First-principles data

We ran r2SCAN on HSE06 geometries on Cu on Al's site in α-Al2O3 (R-3c) (charge -1, spin 1/2, about C1 symmetry, nucleus: Al with 6 O at 1.84 to 1.98 Å, 3.54 Å from the atom with the most spin) (remark: the isotropic part lacks core polarization) and found that its a$_{iso}$(²⁷Al) is 2.80 MHz and its axial part b of the aluminum-27 hyperfine interaction (A∥ = A$_{iso}$ + 2b) is 0.82 MHz.
We ran dielectric-dependent range-separated hybrid r2SCAN on P on S's site in free-standing monolayer 1T-PtS2 and found that its preferred charge state when the Fermi level lies at the middle of the band gap is 0.00 e, its stable charge state, max. is 1 e and its q$_{min}$ (stable charge states) is -1 e.
When the aqueous cleavage of the Si-O bond of Si(OSiH3)2(CH3)-OSiH3 (a cluster model of a low-k organosilicate) by water (helped by NH4⁺) (3 additional explicit water molecules, 1 M etchant, associative mechanism) is calculated with r2SCAN-D4/SMD//B3LYP-D4 (remark: this method missed its lab check), the relative Gibbs energy of the pre-reactive complex (25 °C, separated reactants as zero) is 31.0 kJ/mol, the first transition-state Gibbs energy referenced to infinitely separated reactants (silicon–oxygen bond formation and 2 hydrogen transfers, 25 °C) is 104.5 kJ/mol, the ΔG(INT) vs. separated reactants (adduct, 25 °C) is 94.4 kJ/mol and the Gibbs free energy of the product complex relative to the separated reactants at 25 °C is 35.0 kJ/mol.
When the reaction Si-C + H2O → Si-OH + H-C of one molecule with one Si-C bond in a-SiCN:H with 39 at.% H (modeled as Si$_{36}$N$_{22}$C$_{28}$H$_{54}$) (a single 1.92 Å bond, picked for its low TS energy, between the attacked Si (bound to 2 N, 2 C) and the leaving C (bound to 1 H, 3 Si, angles to the bond 93°, 102°, 146°)) is calculated with rev-vdW-DF2 on r2SCAN+rVV10 geometries (remark: not checked against measurements; the glass is a bond-switching model), the energy of the unreacted molecule adjacent to the bond vs. the isolated molecule and guest-free glass is -0.40 eV.